Calculated properties

With DFT (r2SCAN), we obtain for BaSrCa2Rh in P4/mmm an absorption cross section per unit volume of a small sphere in water from 400 to 700 nm of 31 μm²/μm³ and an absorption cross section per unit volume of a small sphere in water from 700 to 1350 nm of 9.5 μm²/μm³.
Calculations on CsCdBi in P4/nmm with r2SCAN+rVV10 yield an absorption cross section per unit volume of a small sphere in water from 400 to 700 nm of 11 μm²/μm³ and an absorption cross section per unit volume of a small sphere in water from 700 to 1350 nm of 2.2 μm²/μm³.